r2SCAN ΔSCF on r2SCAN+rVV10 geometries run on aminated m-HfO₂(001) (3.8 μ-NH₂ nm⁻², 3.8 μ-OH nm⁻²), surface Hf atom (bonded to 6 O, and to O of the adsorbate; 1.6 Å below the adsorbate-free surface's top heavy atom) beside reacted acetic acid (split into C2H3O2 (on Hf) and H (on N)), coverage 0.95 per nm² (remark: its lab check passed, but had no case like this; the surface is metastable, as it has a lower form; its calibration, in a metal, may not carry over; other products may be lower; less sure for a transition metal in a compound) finished: EB(Hf 4f7/2) (adsorbate-free surface E_vac = 0, calibrated to one experimental line) = 20.95 eV